We ran r2SCAN+rVV10 on MoPt$_{2}$S$_{12}$Sn$_{2}$W (space group C2) and found that its calculated smallest direct gap is 0.482 eV.